{"formula": "TaN", "sg": "P-6m2", "case": "Au on Ta's site", "xc": "RPBE on r²SCAN geometries", "remark": "not checked against measurements", "solution energy (against bulk Au and bulk Ta) [eV]": 5.37}